According to MACE-MPA-0 (machine-learned potential), MoCo2CuAl4 in R-3m has a shear modulus (Hill average) of 58.80 GPa, a Young's modulus (Hill average) of 157.9 GPa, an elastic constant C11 of 257.1 GPa, an elastic constant C12 of 125.4 GPa, an elastic constant C13 of 110.2 GPa and an elastic constant C33 of 297.6 GPa. According to SevenNet-0 (machine-learned potential), YCu2O4 in I41/a has a shear modulus (Hill average) of 52.05 GPa, a Young's modulus (Hill average) of 140.1 GPa, an elastic constant C11 of 207.9 GPa, an elastic constant C12 of 107.1 GPa, an elastic constant C13 of 108.3 GPa and an elastic constant C33 of 324.1 GPa.